DFT results

Crystal  System  Theory  Remark  Ea(from adsorbed state, 250 °C) in the Arrhenius rate law [eV]  log10 of the first-order rate constant for reaction of the adsorbed species, in s⁻¹, at 250 °C
methylated amorphous SiO2 (a model of SiOCH), with 2.8 Si-CH3 and 1.4 OH per nm²  reaction O-H* + Ru(acac)3 → O-Ru(acac)2* + Hacac (Ru(acac)3 = tris(acetylacetonato)ruthenium) at a full inhibitor layer of bis(dimethylamino)dimethylsilane (bound by SiMe2(NMe2)2 + H* → SiC4H12N* + C2H7N; 0.7 per nm²), 1.45 nm² cell, gas at 10 Pa  transition-state theory on rev-vdW-DF2//r²SCAN+rVV10  not checked against measurements; crowded by its periodic images; one patch of a glass that a learned potential made; the slab may have a lower form; with estimated vibrations  2.51  -13.7